{"formula": "C4H10N4O2", "sg": "P-1, #2", "case": "under 4 GPa", "xc": "rVV10", "remark": "doubtful: the cell isn't fully relaxed", "conduction-band effective mass [m_e]": 1.92}